DFT results

Formula, Symmetry, Case, Method, Result
LuTiTaO6(101) surface, "P2_1/c, monoclinic", -, r2SCAN meta-GGA, surface energy per unit area 1.10 J/m2
TiRe2Al(211) surface, "Fm-3m, cubic", -, r2SCAN meta-GGA, workfunction 4.22 eV
La2Si2As2P3H(102) surface, "P2_1, monoclinic", -, GGA-PBEsol, ionization potential (IP) 4.36 eV
LaMgAsO, "P4/nmm, tetragonal", -, HSE06 hybrid DFT, computed minimum direct band gap 1.95 eV; crystallographic density D_x 5.18 g/cm^3; energy relative to competing phases 138 meV/atom
Ba4Lu4HfO12, "P-3, trigonal", -, r2SCAN meta-GGA, K_0 126 GPa
IrAl4, "C2/m, monoclinic", -, r2SCAN meta-GGA, net transport spin polarization along the majority-spin direction 0.00 %; smallest principal plasma frequency 3.54 eV; maximum plasma frequency over all directions 5.60 eV; resistivity–mean free path product 17.8 10⁻¹⁶ Ω m²; resistivity times electron mean free path along the axis where the product is smallest 11.3 10⁻¹⁶ Ω m²; ρ_0λ along the worst transport axis 26.9 10⁻¹⁶ Ω m²
ZrI3, Pmmn, -, HSE06 hybrid DFT, computed minimum direct band gap 1.00 eV; computed band gap including spin-orbit coupling 0.79 eV
Ca2MgSiF2, P63/mmc, -, r2SCAN meta-GGA, K_0 52 GPa
Sc3ZnN(210) surface, "Pm-3m, cubic", -, GGA-PBEsol, workfunction 3.00 eV
Ta2O3Cl3, "P4/mmm, tetragonal", "gap: G0W0, wavelength: 589, thickness: 500", r2SCAN with independent particles and G0W0's gap, linear absorption coefficient at a wavelength of 589 nm 0.00 per μm; photovoltaic efficiency limit for an absorber thickness of 500 nm 3.3 %; IPA optical dielectric constant 3.00
HfTaPS(105) surface, "Imm2, orthorhombic", -, r2SCAN meta-GGA, surface energy per unit area 1.98 J/m2
RuVO4, "P-42_1m, tetragonal", -, r2SCANh, net magnetic moment μ 0.00 μB per atom